Simulation summary

uncovered (111) face of iridium, Si atom (in Cl2Si; bonded to 2 Cl, and to 3 Ir of the surface) of reacted Si2Cl6 (split into Cl2Si (on Ir), Cl3Si (on Ir) and Cl (on Ir)), θ = 0.98 nm⁻²
functional: r2SCAN+rVV10
remark: other products may be lower
minimum Si–Cl bond length: 2.04 Å
maximum Si–Cl bond length: 2.16 Å
distance from Si to the nearest surface Ir atom: 2.30 Å
maximum bond length r$_{max}$(Si–Ir_surf): 2.87 Å
height z (z = 0 at the top heavy atom of the adsorbate-free surface): 1.9 Å